- clean (111) surface of Cu, reaction Ni(CO)4 → Ni(CO)3* + CO* (dissociative adsorption), 0.88 nm² cell: rev-vdW-DF2//r²SCAN+rVV10 (remark: not checked against measurements) precursor-state adsorption energy before reaction (negative = bound) -0.65 eV, energy change on going from the separated reactants to the product -0.81 eV, reaction energy at the most stable site found, from separated reactants to product -1.20 eV
- 16-formula-unit rock-salt MgO supercell with 2 B_Mg and 2 N_O, lowest arrangement found, stress-free, space group Cc: r²SCAN+rVV10 (remark: not checked against measurements; the rock-salt cell is probably only metastable) N contribution to the conduction band minimum 0.11
- non-crystalline In-Zn oxide of metal composition In:Zn = 1:5, O atom (neighbours Zn at 1.88 Å (which has 3 O), Zn at 1.90 Å (4 O), Zn at 1.92 Å (4 O); 3.35 Å from the defect) at an O vacancy (charge 0; the missing O was bonded to 4 Zn; nearest metals Zn at 1.6 Å, Zn at 1.7 Å, Zn at 1.8 Å, Zn at 2.0 Å and Zn at 3.4 Å), 1 eV broadening, energy scale calibrated to ZnO's measured peak: LAK with a full core hole on r²SCAN geometries (remark: not checked against measurements; a learned potential made the glass) O K-edge σ_abs at peak 1 of 4 0.67 Mb, O K-edge absorption cross section at the 2nd of 4 peaks 0.81 Mb, photoabsorption cross-section σ at the 3rd of 4 O K-edge peaks 0.40 Mb, O K-edge NEXAFS peak height (absolute cross section, 4th of 4 peaks) 0.41 Mb
- reaction SeH(NiPr2)⁺(g) → SeH⁺(g) + NiPr2(g): ωB97M-V//ωB97X-D3(BJ) (remark: not checked against measurements; the ion is at best metastable) dissociation energy D_0 4.42 eV
- non-crystalline In–Ga–Zn oxide with [In]:[Ga]:[Zn] = 1:4:1, Ga atom (bonded to 4 O; 3.01 Å from the defect) at an O vacancy (charge +2; the missing O was bonded to 1 In and 2 Ga; nearest metals Ga at 2.6 Å, In at 2.6 Å, Ga at 2.8 Å, Ga at 3.0 Å and Ga at 3.2 Å): HSE06 on r²SCAN geometries (remark: such values missed their lab check; a learned potential made the glass) C_Q (e²qQ/h) of ⁷¹Ga 26.2 MHz
- ZnTe, point defect Sb_Zn, charge +1: HSE06 (partly with r²SCAN force constants) + T-matrix (remark: not checked against measurements; the defect's scattering is probably a little low; a charged defect's resonance can depend on the cell's size; from a small supercell, whose images affect the defect strongly) lowest resonant phonon-scattering frequency, sharp or broad, from the scattering phase shifts 1.0 THz
- breaking of the Ge-Si bond in a cluster model of SiGe, GeH2F-SiH3, on reaction with F⁻ in the aqueous phase, 3 further explicit waters, etchant at 1 mol/L, direct path with no adduct: ωB97M-V/SMD//B3LYP-D4 (remark: this method missed its lab check; ωB97M-V's barriers for Ge and SiGe are far above those from measured etch rates) maximum Gibbs energy rise from the reactants or any minimum to a later transition state at 25 °C 144.5 kJ mol⁻¹, log10 of the per-bond transition state theory rate in s⁻¹ at 25 °C in 1 M etchant -12.5, decimal logarithm of the second-order Eyring rate coefficient per bond in dm³ mol⁻¹ s⁻¹ at 25 °C and infinite dilution -12.5
- hexagonal La2O3, Al_La-Hf_La complex, charge +1, atom: Hf with 6 O at 2.10 to 2.19 Å, part of the defect: r²SCAN ΔSCF (remark: such values missed their lab check, which had only other elements; the frozen core may make Hf's shifts 10 to 20% too large) Hf 4f XPS chemical shift vs. Hf on the La site (q = +1) 0.02 eV, Hf 4f initial-state CLS vs. Hf_La (q = +1) 0.00 eV, core-hole screening contribution to the Hf 4f binding-energy shift with respect to substitutional Hf_La with charge +1 0.02 eV
- reactant complex of the gas-phase ligand exchange Cu(iPr-amd) + SiH2I2 → CuI + SiH2IN(C(CH3)(NCH(CH3)2))(CH(CH3)2), singlet; iPr-amd: N,N'-diisopropylacetamidinate: PBE0-D3(BJ)//ωB97X-D3(BJ) (remark: not checked against measurements) 298 K enthalpy referenced to the isolated reactants -111.6 kJ mol⁻¹
- molybdenite (MoS2) (P63/mmc), O_S-Ti_Mo complex, 2H polytype, at the measured lattice, charge -1, Cs symmetry, local vibrational mode: the highest of 3: r²SCAN harmonic wavenumber shift Δν on substituting ¹⁸O for ¹⁶O at the defect's oxygen site -25.7 1/cm
- non-crystalline In–Ga–Zn oxide with [In]:[Ga]:[Zn] = 5:1:3, O atom (bonded to 2 In and 1 Ga; 2.68 Å from the defect) at interstitial H (charge -1; as a hydroxyl; nearest metals Zn at 2.6 Å, In at 2.6 Å, Ga at 2.6 Å, Zn at 2.6 Å and Ga at 2.7 Å): r²SCAN (remark: such values missed their lab check; a learned potential made the glass; it may ionize in a larger cell; metals trap two of the electrons, and in HSE06 such forms are almost never as stable as charge +1; includes a lasting rearrangement of the glass; the sign means little, as η is near 1) ¹⁷O quadrupole coupling constant (C_Q) 5.08 MHz, η_Q 0.92
- Si, B_Si-Cr_i complex, charge +1, Cs but nearly C3v symmetry, local vibrational mode: the highest of 2: RPBE at r²SCAN's lattice harmonic frequency calculated in the 64-atom host supercell with one k-point 649 1/cm
- (101) surface of α-cristobalite SiO2 with a single-silanol density of 4.9 nm⁻², C atom (in C4H12NO3Si; bonded to 3 H and O) of the adsorbed product of the step O-SiMe2(NMe2)* + O3 → O-SiMe(NMe2)(OOOMe)* (earlier: SiMe2(NMe2)2 binds at O-H and loses NMe2 as HNMe2), coverage 0.61 per nm²: HSE06 ΔSCF on r²SCAN+rVV10 geometries (remark: not checked against measurements; the product may have lower forms) C 1s BE shift referenced to C attached to 3 H and one Si in BDMADMS vapor 2.04 eV
- GaSb (F-43m), struck Ga lattice atom, bonded to 4 Sb, 144-atom cell at 0 K, kicked along [0.27 -0.77 1], 48° from pointing at a bonded neighbour, on a line that passes 1.1 Å from the Ga atom 4.2 Å ahead: r²SCAN molecular dynamics (remark: not checked against measurements; from the kinematics of one head-on collision with a free atom) E_min of Xe ions to transfer E_d (any surviving defect) 7.99 eV, threshold electron energy for any lasting knock-on damage 193 keV
- Te-I, point defect Mn_i: r²SCAN+rVV10 Bader charge of the Mn atom in charge state +2 0.94 e, Bader charge of the Mn atom in charge state +1 0.85 e
- β-Si3N4(0001) slab with 6.0 NH2 and 6.0 NH surface sites per nm², reaction N-SiI3* + NH3 → N-SiI2(NH2)* + HI (co-reactant's ligand exchange; following N-H* + SiI4 → N-SiI3* + HI; the grafted Si is bonded to one NH of the surface), 1.50 nm² cell: transition-state theory on HSE06-D3(BJ)//r²SCAN+rVV10 with a ωB97M-V cluster correction (remark: r2SCAN+rVV10 missed its lab check on barriers) log10 of the barrier-crossing rate in s⁻¹ per vacant site from the gas phase at 100 °C and 1 Torr -1.8, log10 of the barrier-crossing rate in s⁻¹ per vacant site from the gas phase at 200 °C and 1 Torr -1.1, log10 of the barrier-crossing rate in s⁻¹ per vacant site from the gas phase at 300 °C and 1 Torr -0.7, log10 of the barrier-crossing rate in s⁻¹ per vacant site from the gas phase at 400 °C and 1 Torr -0.4, log10 k for the surface reaction of the adsorbed reactant (k in s⁻¹, 100 °C) 5.9, log10 k for the surface reaction of the adsorbed reactant (k in s⁻¹, 200 °C) 7.4
- isolated Pt adatom at a close-packed step edge of Al(100): transition-state theory on PBEsol with r²SCAN+rVV10's prefactor (remark: the same calculation in r2SCAN+rVV10 missed its lab check on barriers) per-path rate constant for interlayer hopping down the step at 25 °C 8.2e-23 s⁻¹, per-path rate constant for interlayer hopping down the step at 100 °C 7.4e-16 s⁻¹, per-path rate constant for interlayer hopping down the step at 250 °C 6.2e-08 s⁻¹, per-path rate constant for interlayer hopping down the step at 400 °C 0.0015 s⁻¹
- ligand redistribution GeH(CH2CH3)3(g) + Zn(C2H5)2(g) → Ge(CH2CH3)4(g) + ZnH(C2H5)(g): ωB97X-D3(BJ) ΔS‡ (298 K, 1 bar, singlet path, vs. separated reactants) -201.9 J/(mol K), ZPVE term in the enthalpy barrier for the singlet channel with respect to infinitely separated reactants 1.1 kJ mol⁻¹
- atomic I on the (100) facet of CoSi with mixed Co/Si termination in the presence of 1.9 Cp ligands per square nanometre, 1.56 nm² cell: r²SCAN+rVV10//rev-vdW-DF2 (remark: the same calculation in rev-vdW-DF2 missed its lab check on clean surfaces; the slab's lower magnetic state isn't used) E_ad (negative = bound) -2.87 eV
- HfZrO4 (Pc), La_Zr-Si_Hf complex, polar orthorhombic phase, Hf and Zr in alternate (001) planes, charge -1, atom: Si with 4 O at 1.65 to 1.70 Å, part of the defect: PBEsol ΔSCF on r²SCAN geometries (remark: such values missed their lab check; the frozen core may make Si's shifts 10 to 20% too large) Si 2p XPS chemical shift vs. Si on the Hf site (q = 0) -0.39 eV
- HF attack on a SiF3-OSiH3 cluster representing SiO2 with Si–O bond rupture in aqueous medium, no further explicit waters, etchant at 1 mol/L, associative path: DLPNO-CCSD(T)/CBS//B3LYP-D4 plus ωB97M-V/SMD solvation (remark: this method missed its lab check) free energy of the pre-reaction complex with respect to the isolated reactants at 25 °C 15.4 kJ mol⁻¹, free energy of TS1 (Si–F formation with H transfer) relative to the isolated reactants at 25 °C 114.6 kJ mol⁻¹, ΔG of the adduct intermediate with respect to the separate reactants at 25 °C 22.9 kJ mol⁻¹, G(product complex) − G(separated reactants) at 25 °C 19.5 kJ mol⁻¹
- antipolar orthorhombic (Pbca) ZrO2, clamped to the polar phase's (101) plane at +1% biaxial strain, in its own lowest orientation: LDA (remark: not checked against measurements) shortest edge length of the pseudo-cubic unit cell 5.005 Å, length of the middle pseudocubic axis 5.066 Å, longest edge of the pseudocubic cell 5.228 Å
- AlN, Si_Al-Y_Al complex, charge +1, atom: Y with 5 N at 2.15 to 2.88 Å, part of the defect: PBEsol ΔSCF on r²SCAN geometries (remark: such values missed their lab check, which had only other elements) Y 3d XPS chemical shift vs. Y on the Al site (q = 0) 0.58 eV
- thermal ALD, film: CoSi2, starting surface: CoSi2(110), mixed Co/Si termination, pulse sequence: Co2(CO)8, SiH3N(CH3)2, doses: 10 Pa for 2 s then 100 Pa for 10 s, with 5 s purges: a mean-field microkinetic model on optB88-vdW//rev-vdW-DF2 (worse than guessing on published processes) (remark: this model missed its lab check; growth from the precursor alone may be false; the model has no sink for the precursor's carbon, so any that stays limits growth; saturation is unsure, as dense layers rebuild the surface; self-limited growth, off the film's composition, with solid C favoured) net GPC (Co, 100 °C) 0.24 atoms/nm², net GPC (Si, 100 °C) 0.24 atoms/nm²
- non-crystalline In-Ga oxide of metal composition In:Ga = 2:1, In atom (bonded to 6 O at 2.12 to 2.33 Å), defect-free, quenched sample 4: LAK on r²SCAN geometries (remark: such values missed their lab check, which had only other elements; a learned potential made the glass) ¹¹⁵In NMR quadrupolar coupling parameter C_Q -132 MHz
- the reaction Ta(CH3)2(NH2)Cl2* → Ta(CH3)2Cl2* + NH2* on N-terminated ε-TaN(10-11): harmonic transition-state theory on rev-vdW-DF2 (remark: this method missed its lab check on barriers) base-10 logarithm of the per-site reverse rate constant in s⁻¹ at 300 °C and unit coverages 4.3
- uncovered (100) face of Si0.5Ge0.5, reconstructed into asymmetric dimers with primitive (2×2) periodicity, C atom (in C2H5Zn; bonded to 2 H, C and Zn) of reacted ZnEt2 (split into C2H5Zn (on Ge) and C2H5 (on Si)), coverage 0.82 per nm²: r²SCAN+rVV10 (remark: one random arrangement of the alloy; other products may be lower) C–H bond length 1.09 Å, C–C bond length 1.53 Å, C–Zn bond length 1.94 Å, z − z(top heavy atom of the adsorbate-free surface) 2.8 Å
- 4H-SiC, complex formed by a substitutional vanadium impurity at the Si site and the C self-interstitial, 4H polytype, charge +1, spin 1, on the quasi-cubic site of Si, about C3v symmetry, nucleus: C with 3 Si at 1.85 to 1.86 Å and 1 V at 1.97 Å, 1.97 Å from the atom with the most spin, mean of 3 alike: DD-PBE0 on HSE06 geometries (remark: the ground state is unsure) ¹³C isotropic hyperfine parameter a_iso -1.58 MHz, dipolar part of the ¹³C hyperfine interaction, (A∥ − A_iso)/2 3.87 MHz, local spin population from Voronoi analysis 0.075 electrons
- non-crystalline Ga-Zn oxide of metal composition Ga:Zn = 5:1, O atom (bonded to 1 Ga and 2 Zn; to 2 Ga and 2 Zn without the defect; 2.48 Å from the defect) at an O vacancy holding one H (charge +1; as H on metal; the missing O was bonded to 2 Ga and 1 Zn; nearest metals Ga at 1.8 Å, Ga at 2.2 Å, Zn at 2.4 Å, Ga at 2.9 Å and Ga at 3.1 Å): HSE06 on r²SCAN geometries (remark: such values missed their lab check; a learned potential made the glass) ¹⁷O quadrupole coupling constant (C_Q) 3.82 MHz
- CH3CH(CH3)OH* decomposition to CH3CH(CH3)O* and H* on the (111) face of rhodium carrying 1.9 acetylacetonate groups per square nanometer, 1.57 nm² cell, acac: acetylacetonate: harmonic transition-state theory on r²SCAN+rVV10//rev-vdW-DF2 (remark: the same calculation in rev-vdW-DF2 missed its lab check on clean surfaces' barriers; the barrier may be too high, as the path starts above the reactants' lowest state; any barrier to entering the layer is left out; the slab's lower magnetic state isn't used; may be too fast, as any rise to the separated fragments isn't counted) log10 of the reactive sticking coefficient at 300 °C, neglecting site blocking by the layer -1.7
- gaseous AsO, name: arsenic monoxide: binary-encounter-Bethe (BEB) theory on G0W0 levels//ωB97X-D3(BJ) (remark: not checked against measurements) total ionization cross section at an incident electron energy of 70 eV 5.34 Å², total ionization cross section at an incident electron energy of 100 eV 5.17 Å², total ionization cross section at an incident electron energy of 200 eV 4.10 Å², total ionization cross section at an incident electron energy of 500 eV 2.41 Å², total ionization cross section at an incident electron energy of 1000 eV 1.46 Å²
- amorphous In-Ga-Zn oxide (In:Ga:Zn = 4:1:1), O atom (bonded to 5 In; 3.00 Å from the defect) at an O vacancy (charge 0; the missing O was bonded to 3 In and 2 Zn; nearest metals In at 1.5 Å, In at 2.3 Å, In at 2.4 Å, Zn at 2.4 Å and Zn at 2.5 Å): HSE06 on r²SCAN geometries (remark: such values missed their lab check; a learned potential made the glass) ¹⁷O quadrupole coupling constant (C_Q) 0.94 MHz